(112̄0) CrMnTe₂ surface (P3̄m1, No. 164), 6.3 Å thin film by DFT-PBE → mean distance to the nearest neighbour 2.714 Å, distance between the film's outermost nuclei 4.290 Å, shortest distance between two atoms 2.701 Å